Calculated properties

Mo (Im3̄m, No. 229), Ir_Mo | PBEsol + defect scattering theory | residual resistivity increase per at.% of defects, dilute limit: 4.44 μΩ cm per at.%
amorphous multicomponent oxide with In, Ga and Zn cations in a mole ratio of 2:1:1, O atom (bonded to 1 In and 3 Zn at 1.92 to 2.13 Å), pristine, quenched model 7 | r²SCAN (remark: such values missed their lab check; a learned potential made the glass) | ¹⁷O quadrupole coupling C_Q (eQV_zz/h): -2.64 MHz | EFG tensor asymmetry: 0.45